Computed values

formula; system; functional; remark; result
pristine (100) facet of TiN; one impact of a neutral 35 eV Ar atom, incident along the normal, aimed at a point 0.1 Å from the middle of the widest gap between the top atoms, on a line that passes 1.40 Å from N at the top and 1.58 Å from N at the top, slab at 0 K, depths below the host's highest atom, negative above it; r²SCAN molecular dynamics; one trajectory, not a mean; ΔE_pot at 234.7 fs 11.44 eV
a-InGaZnO4 dosed with 7.7 HCl per nm², starting from the bare surface; recoil ejection of GaCl from the surface, kick along the outward normal to the group GaCl as a whole with ligands that it shared with its neighbours, which has 3 Ga-O, 1 Ga-Cl and 1 Cl-Zn bonds to the surface and whose Ga lies 4.11 Å below the highest atom, 1.16 nm² cell at 0 K, one trajectory after a recoil of 12.54 eV; r²SCAN molecular dynamics; "may be off, as the trajectory didn't conserve energy well; a learned potential made the glass"; "ΔE_pot at 11.8 fs 1.65 eV; ΔE_pot at 23.8 fs 2.97 eV; ΔE_pot at 37.3 fs 4.25 eV; ΔE_pot at 50.8 fs 4.28 eV; ΔE_pot at 68.8 fs 4.99 eV; ΔE_pot at 87.68 fs 4.94 eV"
α-quartz SiO2(0001) with 9.7 geminal silanols per nm² after substituting F for 9.7 OH per nm²; one impact of a neutral 50 eV Ar atom, incident along the normal, aimed at a point 0.1 Å from the highest Si atom, on a line that passes 0.91 Å from F 1.3 Å above the top and 0.10 Å from Si at the top, slab at 0 K, depths below the host's highest atom, negative above it; r²SCAN molecular dynamics; one trajectory, not a mean; "ΔE_pot at 0.8 fs -0.01 eV; ΔE_pot at 5 fs 0.12 eV; ΔE_pot at 9.2 fs 1.52 eV; ΔE_pot at 13.4 fs 8.34 eV; ΔE_pot at 19 fs 10.12 eV; ΔE_pot at 24.9 fs 14.89 eV"
(110) surface of tungsten, initially bare, with 7.1 chlorine atoms added per square nanometer; recoil ejection of WCl2 from the surface, kick along the outward normal to the group WCl2 as a whole with ligands that it shared with its neighbours, which has 10 W-W and 4 Cl-W bonds to the surface and whose W lies 1.93 Å below the highest atom, 0.85 nm² cell at 0 K, one trajectory after a recoil of 11.87 eV; r²SCAN molecular dynamics; -; "ΔE_pot at 207.97 fs 9.89 eV; ΔE_pot at 283.88 fs 10.17 eV"
reconstructed m-HfO2(001) (initially bare) with 5.7 per nm² of O→2 Cl substitutions; recoil ejection of HfCl from the surface, kick along the outward normal to the group HfCl as a whole, which has 2 Hf-O and 3 Hf-Cl bonds to the surface and whose Hf lies 2.26 Å below the highest atom, 1.06 nm² cell at 0 K, one trajectory after a recoil of 10.42 eV; r²SCAN molecular dynamics; may be off, as the trajectory didn't conserve energy well; "ΔE_pot at 344.74 fs 7.20 eV; ΔE_pot at 553.18 fs 8.32 eV; ΔE_pot at 734.17 fs 7.68 eV; ΔE_pot at 863.11 fs 7.96 eV; ΔE_pot at 960.09 fs 8.10 eV"
Si(100)-(2×1) with Br-saturated dimers (1 Br on each dimer Si); one impact of a neutral 25 eV Xe atom, incident along the normal, aimed at a point 0.1 Å from the highest Si atom, on a line that passes 0.77 Å from Br 2.1 Å above the top and 0.10 Å from Si at the top, slab at 0 K, depths below the host's highest atom, negative above it; r²SCAN molecular dynamics; one trajectory, not a mean; "ΔE_pot at 1.3 fs -0.02 eV; ΔE_pot at 11.6 fs 0.00 eV; ΔE_pot at 22.3 fs 0.43 eV; ΔE_pot at 33.3 fs 2.99 eV; ΔE_pot at 45.8 fs 9.54 eV; ΔE_pot at 48.8 fs 9.86 eV"
Si0.5Ge0.5(100)-(2×1), with one Cl on each dimer atom; one impact of a neutral 25 eV Xe atom, incident along the normal, on a line that passes 0.53 Å from Cl 2.0 Å above the top and 1.22 Å from Ge at the top, slab at 0 K, depths below the host's highest atom, negative above it; r²SCAN molecular dynamics; one trajectory, not a mean; "ΔE_pot at 97.4 fs 10.48 eV; ΔE_pot at 255.9 fs 15.50 eV; ΔE_pot at 423.9 fs 11.67 eV; ΔE_pot at 546.9 fs 11.01 eV; ΔE_pot at 693.9 fs 9.42 eV"
(100) surface of molybdenum, initially bare, with 1.3 fluorine atoms added per square nanometer; recoil ejection of MoF from the surface, kick along the outward normal to the group MoF as a whole with ligands that it shared with its neighbours, which has 9 Mo-Mo and 1 F-Mo bonds to the surface and whose Mo lies 1.69 Å below the highest atom, 0.79 nm² cell at 0 K, one trajectory after a recoil of 7.926 eV; r²SCAN molecular dynamics; -; "ΔE_pot at 167.04 fs 6.48 eV; ΔE_pot at 219.34 fs 6.85 eV"
reconstructed bare β-Si3N4(0001); one impact of a neutral 50 eV Ar atom, incident at 30° from the normal, on a line that passes 0.99 Å from N 1.7 Å below the top and 1.98 Å from Si 1.9 Å below the top, slab at 0 K, depths below the host's highest atom, negative above it; r²SCAN molecular dynamics; one trajectory, not a mean; "ΔE_pot at 257.7 fs 15.46 eV; ΔE_pot at 422.7 fs 6.06 eV"
single WS2 sheet; one impact of a neutral 25 eV Ar atom, incident along the normal, on a line that passes 0.49 Å from S at the top and 1.42 Å from W 1.6 Å below the top, slab at 0 K, depths below the host's highest atom, negative above it; r²SCAN molecular dynamics; one trajectory, not a mean; "ΔE_pot at 51.5 fs 14.53 eV; ΔE_pot at 70.4 fs 9.98 eV; ΔE_pot at 85.4 fs 12.46 eV; ΔE_pot at 99 fs 15.51 eV; ΔE_pot at 112.3 fs 15.99 eV; ΔE_pot at 152.8 fs 11.77 eV"
hydroxylated MgO(111), with 13.1 bridging OH per nm²; recoil ejection of Mg from the surface, kick along the outward normal to the Mg atom, which has 6 Mg-O bonds to the surface and lies 2.02 Å below the highest atom, 0.91 nm² cell at 0 K, one trajectory after a recoil of 22.13 eV; r²SCAN molecular dynamics; -; "ΔE_pot at 4.12 fs 1.59 eV; ΔE_pot at 8.49 fs 3.81 eV; ΔE_pot at 12.36 fs 3.86 eV; ΔE_pot at 17.23 fs 3.98 eV; ΔE_pot at 21.49 fs 5.76 eV; ΔE_pot at 27.23 fs 9.90 eV"
bare Pt(111); one impact of a neutral 4 eV Xe atom, incident at 45° from the normal, on a line that passes 0.89 Å from Pt at the top and 1.11 Å from Pt at the top, slab at 0 K, depths below the host's highest atom, negative above it; r²SCAN molecular dynamics; one trajectory, not a mean; "ΔE_pot at 148.4 fs 1.94 eV; ΔE_pot at 178.4 fs 1.09 eV; ΔE_pot at 214.4 fs 1.16 eV; ΔE_pot at 250.4 fs 1.05 eV; ΔE_pot at 322.4 fs 0.76 eV; ΔE_pot at 358.4 fs 0.67 eV"